First-principles data

According to PBEsol ΔSCF on r2SCAN geometries, a nearest-neighbor C_O–S_O pair in β-Ga2O3 (charge 0, on the O site with 3 Ga at 1.84 to 1.94 Å, atom: Ga with 5 O at 1.95 to 2.26 Å and 1 C at 1.98 Å, 2.0 Å from the defect) (remark: such values missed their lab check, which had only other elements) has a Ga 2p binding energy shift with respect to the corresponding site in the pristine bulk of -0.34 eV and a Ga 2p XPS chemical shift vs. the mean of all gallium sites in the defect-free crystal of -0.40 eV.

According to LAK ΔSCF on r2SCAN geometries, the metal atom (of those within 4 Å) whose 1s level changes most at interstitial H (charge +1) in amorphous InGaZnO_x (In/Ga/Zn molar ratio 1/4/1) (remark: not checked against measurements; a learned potential made the glass; without the cell's charged background, about 0.2 eV higher per unit of positive charge; some sites include a lasting rearrangement of the glass) has a mean Ga 2p core-level binding-energy shift over 24 Ga sites (relative to the Ga mean in the defect-free film) of 0.28 eV, a Ga 2p BE shift vs. the defect-free film's Ga mean (lowest of 24 Ga sites) of -0.26 eV, a highest Ga 2p core-level shift among 24 Ga sites, relative to the mean Ga 2p binding energy of the defect-free film of 0.67 eV, a Ga 2p core-level shift (CLS) averaged over the 15 sites with 4 O as bonded neighbours and referenced to the mean Ga binding energy in the defect-free film of 0.32 eV, a Ga 2p core-level shift (CLS) averaged over the 9 sites with 5 O as bonded neighbours and referenced to the mean Ga binding energy in the defect-free film of 0.21 eV and a mean Zn 2p core-level binding-energy shift over 5 Zn sites (relative to the Zn mean in the defect-free film) of 0.39 eV.

At the r2SCAN ΔSCF level, a Ga atom (with a share of the trapped electrons; neighbours O at 1.84, 1.88 and 1.89 Å; nearest metal In at 2.63 Å; 4.05 Å from the defect) at interstitial H (charge -1; as a hydroxyl; nearest metals Zn at 2.3 Å, Zn at 2.4 Å, Ga at 2.5 Å, Ga at 2.6 Å and Zn at 2.7 Å) in amorphous InGaZnO_x (In/Ga/Zn molar ratio 2/3/1) (remark: not checked against measurements; a learned potential made the glass; metals trap two of the electrons, and in HSE06 such forms are almost never as stable as charge +1; without the cell's charged background, about 0.2 eV higher per unit of positive charge) shows a Ga 2p binding energy relative to the average for gallium in the defect-free film of -0.53 eV.

At the r2SCAN ΔSCF level, the nearest metal to an H on metal at interstitial H (charge -1) in InGaZnO4 (amorphous, quench rate = 3 K/ps) (remark: not checked against measurements; a learned potential made the glass; without the cell's charged background, about 0.2 eV higher per unit of positive charge; some sites include a lasting rearrangement of the glass; most sites probably have a lower form) shows a mean Ga 2p core-level binding-energy shift over 7 Ga sites (relative to the Ga mean in the defect-free film) of -0.24 eV, a Ga 2p BE shift vs. the defect-free film's Ga mean (lowest of 7 Ga sites) of -0.42 eV, a highest Ga 2p core-level shift among 7 Ga sites, relative to the mean Ga 2p binding energy of the defect-free film of -0.09 eV, a mean Zn 2p core-level binding-energy shift over 16 Zn sites (relative to the Zn mean in the defect-free film) of -0.02 eV, a Zn 2p BE shift vs. the defect-free film's Zn mean (lowest of 16 Zn sites) of -0.55 eV and a highest Zn 2p core-level shift among 16 Zn sites, relative to the mean Zn 2p binding energy of the defect-free film of 0.35 eV.

At the LAK ΔSCF on r2SCAN geometries level, a Ga atom (neighbours O at 1.81, 1.85, 1.87 and 1.91 Å; nearest metal In at 3.02 Å) in amorphous InGaZnO_x (In/Ga/Zn molar ratio 2/1/1) (defect-free, melt-quenched sample 8) (remark: not checked against measurements; a learned potential made the glass) shows a Ga 2p binding energy relative to the average for gallium in the defect-free film of 0.13 eV.

According to r2SCAN ΔSCF on HSE06 geometries, a Ga atom (bonded to 3 O at 1.80 to 1.95 Å and 1 N at 1.92 Å; bonded to the added N; 1.9 Å into the amorphous InGa3Zn2O8 from the interface) at an O vacancy with 2 N in place of 2 O beside it (charge +6; 0.5 Å into the amorphous InGa3Zn2O8 from the interface) in a stack of a-HfO2/a-InGa3Zn2O8 stack (remark: atoms' shifts narrowly missed their lab check; one small model of the interface; includes a wider rearrangement of the stack; an unsure alignment; atoms move off their sites; the defect has rebonded away from its first site) has a Ga 2p binding energy shift relative to the average inside the defect-free amorphous InGa3Zn2O8 of 0.55 eV.

According to HSE06 ΔSCF on r2SCAN geometries, a Ga atom (neighbours O at 1.81, 1.83, 1.90 and 1.93 Å; nearest metal Ga at 2.74 Å; 2.48 Å from the defect) at interstitial H (charge +1; as a hydroxyl; nearest metals Ga at 2.5 Å, Ga at 2.5 Å, Ga at 2.8 Å, Zn at 3.1 Å and Zn at 3.3 Å) in amorphous gallium-zinc oxide (5:1 Ga:Zn) (remark: not checked against measurements; a learned potential made the glass; without the cell's charged background, about 0.2 eV higher per unit of positive charge) has a Ga 2p binding energy relative to the average for gallium in the defect-free film of 0.67 eV.

At the LAK ΔSCF on r2SCAN geometries level, a metal with a share of the trapped electrons at an O vacancy holding one H (charge -1; with two electrons trapped on metals) in amorphous InGaZnO_x (In/Ga/Zn molar ratio 3/1/2) (remark: not checked against measurements; a learned potential made the glass; without the cell's charged background, about 0.2 eV higher per unit of positive charge; most sites may ionize in a larger cell; some sites aren't minima in HSE06; most sites are probably less stable than at charge +1) shows a mean Ga 2p core-level binding-energy shift over 6 Ga sites (relative to the Ga mean in the defect-free film) of -0.61 eV, a Ga 2p BE shift vs. the defect-free film's Ga mean (lowest of 6 Ga sites) of -0.87 eV and a highest Ga 2p core-level shift among 6 Ga sites, relative to the mean Ga 2p binding energy of the defect-free film of -0.40 eV.